Computed values

Within PBEsol, the (110) surface of Ti4AgCu in P4/mmm (4.1 Å film) is found to have a density of states within about 0.2 eV of the Fermi level of 1.659 states/eV per atom.

TiSnO4 (100) in Pmn21, no. 31 (thickness t = 7.7 Å) was studied in PBEsol, where its ionization energy equals 6.21 eV.